| Crystal | Space group | Functional | Result |
|---|---|---|---|
| HfTaMn | Imma | r²SCAN | absorptive part of the interband relative permittivity at 0.5 eV 44; absorptive part of the interband relative permittivity at 0.75 eV 41; absorptive part of the interband relative permittivity at 1 eV 40; absorptive part of the interband relative permittivity at 1.25 eV 35; absorptive part of the interband relative permittivity at 1.5 eV 30; absorptive part of the interband relative permittivity at 2 eV 31 |
| Zr2NiPtCu2In2 | P-4m2 | r²SCAN | absorptive part of the interband relative permittivity at 3 eV 15; absorptive part of the interband relative permittivity at 5 eV 12 |
| La$_2$Ir$_4$InSb$_3$ | P$\bar{4}$m2 | r²SCAN | absorptive part of the interband relative permittivity at 3 eV 12; absorptive part of the interband relative permittivity at 5 eV 8.6 |
| CaLaPtAg | Amm2 | r²SCAN | absorptive part of the interband relative permittivity at 0.5 eV 72; absorptive part of the interband relative permittivity at 0.75 eV 38; absorptive part of the interband relative permittivity at 1 eV 27; absorptive part of the interband relative permittivity at 1.25 eV 20; absorptive part of the interband relative permittivity at 1.5 eV 15; absorptive part of the interband relative permittivity at 2 eV 11 |
| ThBe13 | Fm-3c | r²SCAN | absorptive part of the interband relative permittivity at 3 eV 20; absorptive part of the interband relative permittivity at 5 eV 8.3 |
| La$_2$PTe | R3m | r²SCAN+rVV10 | absorptive part of the interband relative permittivity at 3 eV 6.5; absorptive part of the interband relative permittivity at 5 eV 7.5 |
| BaBi5 | Cmmm | r²SCAN+rVV10 | absorptive part of the interband relative permittivity at 3 eV 11; absorptive part of the interband relative permittivity at 5 eV 4.4 |
| YbPdSb | F$\bar{4}$3m | r²SCAN | absorptive part of the interband relative permittivity at 0.5 eV 20; absorptive part of the interband relative permittivity at 0.75 eV 7.8; absorptive part of the interband relative permittivity at 1 eV 5.3; absorptive part of the interband relative permittivity at 1.25 eV 3.1; absorptive part of the interband relative permittivity at 1.5 eV 1.4; absorptive part of the interband relative permittivity at 2 eV 4.2 |